| formula | space group | functional | result |
|---|---|---|---|
| Sr<sub>3</sub>TeO<sub>4</sub>I<sub>2</sub> | Amm2, orthorhombic | r2SCAN shifted to the HSE06 gap + SOC | refractive index along the a axis at 589 nm 2.05; n<sub>b</sub>(589 nm) 2.05; RI at 589 nm (along c) 1.94 |
| SmBr<sub>2</sub>F | R3m, rhombohedral | r2SCAN+rVV10 shifted to the HSE06 gap | ordinary-ray index of refraction at a wavelength of 589 nm 1.95; RI at 589 nm (along c) 1.94 |
| CaTiVP<sub>3</sub>O<sub>12</sub> | Cc, monoclinic | r2SCAN+U shifted to the HSE06 gap | n<sub>b</sub>(589 nm) 1.80; refractive index along the a axis at 589 nm 1.82; refractive index at 589 nm normal to the ab plane 1.90 |
| Zr(NH2)2F2 | C2/m | r2SCAN+rVV10 shifted to the HSE06 gap | n(589 nm) at 43° from c 1.66; principal refractive index at 589 nm (23° from a) 1.69; n<sub>b</sub>(589 nm) 1.87 |
| CaB2Se6 | Cmce | r2SCAN+rVV10 shifted to the HSE06 gap | refractive index along the a axis at 589 nm 2.89; n<sub>b</sub>(589 nm) 2.55; RI at 589 nm (along c) 2.63 |
| Cr<sub>3</sub>Co<sub>3</sub>Te<sub>2</sub>O<sub>16</sub> | Cm, monoclinic | r2SCAN+U shifted to the HSE06 gap | n (λ = 589 nm, E at 4° to b) 1.75; refractive index n for 589 nm light polarised almost normal to the a–b plane 2.16; principal refractive index at 589 nm (4° from a) 3.33 |
| Ba<sub>3</sub>O<sub>2</sub>S | P-3m1, trigonal | r2SCAN shifted to the HSE06 gap | ordinary-ray index of refraction at a wavelength of 589 nm 2.10; RI at 589 nm (along c) 2.13 |
| C<sub>16</sub>H<sub>11</sub>Cl<sub>2</sub>NO<sub>4</sub> | P-1, triclinic | r2SCAN+rVV10 shifted to the HSE06 gap | principal refractive index at 589 nm (36° from a) 1.74; n (λ = 589 nm, E at 43° to b) 1.84; principal refractive index at 589 nm (54° from a) 2.10 |
| scheelite-type TcRbO<sub>4</sub> | I4<sub>1</sub>/a, tetragonal | r2SCAN shifted to the HSE06 gap | ordinary-ray index of refraction at a wavelength of 589 nm 1.93; RI at 589 nm (along c) 1.92 |
| C<sub>14</sub>H<sub>20</sub>N<sub>2</sub>O<sub>2</sub>S | P2<sub>1</sub>, monoclinic | r2SCAN+rVV10 shifted to the HSE06 gap | RI at 589 nm (along c) 1.63; n<sub>b</sub>(589 nm) 1.76; index of refraction for 589 nm light polarized perpendicular to the bc-plane 1.81 |
| CdLiFrTe<sub>2</sub> | I-4m2, tetragonal | r2SCAN+rVV10 shifted to the HSE06 gap | ordinary-ray index of refraction at a wavelength of 589 nm 2.63; RI at 589 nm (along c) 2.60 |
| AlLi<sub>5</sub>Cl<sub>8</sub> | Cmmm, orthorhombic | r2SCAN shifted to the HSE06 gap | refractive index along the a axis at 589 nm 1.72; n<sub>b</sub>(589 nm) 1.72; RI at 589 nm (along c) 1.73 |
| NaZnScS<sub>3</sub>O<sub>12</sub> | R3c, rhombohedral | r2SCAN shifted to the HSE06 gap | ordinary-ray index of refraction at a wavelength of 589 nm 1.60; RI at 589 nm (along c) 1.61 |
| C<sub>5</sub>H<sub>12</sub>ClNO<sub>2</sub> | P2<sub>1</sub>, monoclinic | r2SCAN+rVV10 shifted to the HSE06 gap | n(589 nm) at 26° from c 1.55; n<sub>b</sub>(589 nm) 1.61; principal refractive index at 589 nm (23° from a) 1.64 |
| MnCu<sub>2</sub>O<sub>5</sub> | P-1, triclinic | r2SCAN+U shifted to the HSE06 gap | principal refractive index at 589 nm (36° from a) 1.84; n(589 nm) at 39° from c 2.75; n (λ = 589 nm, E at 40° to b) 3.39 |
| WCoGdNaO<sub>6</sub> | P2<sub>1</sub>, monoclinic | r2SCAN+U shifted to the HSE06 gap | refractive index n for 589 nm light polarised almost normal to the a–b plane 2.17; principal refractive index at 589 nm (9° from a) 2.22; n<sub>b</sub>(589 nm) 2.24 |
| SOF<sub>2</sub> | P2<sub>1</sub>/c, monoclinic | r2SCAN+rVV10 shifted to the HSE06 gap | n<sub>b</sub>(589 nm) 1.51; principal refractive index at 589 nm (6° from a) 1.56; refractive index n for 589 nm light polarised almost normal to the a–b plane 1.58 |
| Ge<sub>7</sub>Si<sub>9</sub> | P1, triclinic | r2SCAN shifted to the HSE06 gap | refractive index n for 589 nm light polarised nearly normal to the b–c plane 4.09; n(589 nm) at 26° from c 4.10; n (λ = 589 nm, E at 27° to b) 4.11 |
| CaCsIBr2 | I4/mcm | r2SCAN+rVV10 shifted to the HSE06 gap | ordinary-ray index of refraction at a wavelength of 589 nm 1.82; RI at 589 nm (along c) 1.85 |
| Fr<sub>2</sub>NH<sub>5</sub> | Cm, monoclinic | r2SCAN shifted to the HSE06 gap | n(589 nm) at 13° from c 1.73; n<sub>b</sub>(589 nm) 1.74; principal refractive index at 589 nm (20° from a) 1.76 |
| Ga<sub>4</sub>AgS<sub>7</sub> | Pmn2<sub>1</sub>, orthorhombic | r2SCAN+rVV10 shifted to the HSE06 gap | refractive index along the a axis at 589 nm 0.84; n<sub>b</sub>(589 nm) 2.36; RI at 589 nm (along c) 2.32 |
| FeMnCuO<sub>4</sub> | P4<sub>1</sub>22, tetragonal | r2SCAN+U shifted to the HSE06 gap | ordinary-ray index of refraction at a wavelength of 589 nm 2.21; RI at 589 nm (along c) 2.04 |
| RaTe<sub>2</sub> | C2/c, monoclinic | r2SCAN+rVV10 shifted to the HSE06 gap | refractive index along the a axis at 589 nm 2.39; n<sub>b</sub>(589 nm) 1.88; refractive index at 589 nm normal to the ab plane 2.34 |
| Mn<sub>2</sub>La<sub>2</sub>Se<sub>5</sub> | Ima2, orthorhombic | r2SCAN+rVV10 shifted to the HSE06 gap | refractive index along the a axis at 589 nm 2.95; n<sub>b</sub>(589 nm) 3.18; RI at 589 nm (along c) 3.16 |